According to r²SCAN, Ba4SbI5 [C2/m, #12] has a volume of 51.7 Å³/atom.
According to r²SCAN, Pd on the Ni site (site 1 of 4) in NbNi9Si2 [P4/mmm, #123] (1 in 36) has a substitution energy of 0.44 eV.
According to PET-OMat-S (machine-learned potential), a neutral interstitial C atom in HfVAl2 [P4/mmm, #123] (32-atom cell, from the pure elements) has a defect formation energy of -0.01 eV.
At the MS-B86bl level, the Co2Al3(10-11) surface [R-3m, #166] (9.4 Å film) shows a computed band gap of 0.00 eV.
According to LDA, a neutral O vacancy (next to 1 As and 1 Mn) in H2MnAsO5 [C2/c, #15] (36-atom cell) (remark: not the ground state) has a net spin moment of the cell of 16 μB and a largest spin moment on one atom of 3.590 μB.
According to HSE12s, Lu3Sb3TeO12 [P1, #1] has a computed band gap of 3.38 eV.
At the HSE06 level, the (001) surface of BaCa2Sn [Cmcm] (18.0 Å film) shows a density of states within about 0.2 eV of the Fermi level of 0.646 states/eV per atom.
At the HSE03 level, Pb on the Ga site in Sc4Ru2NiGa [R-3m, #166] (1 in 4) shows a density of states within about 0.4 eV of the Fermi level of 0.420 states/eV per atom.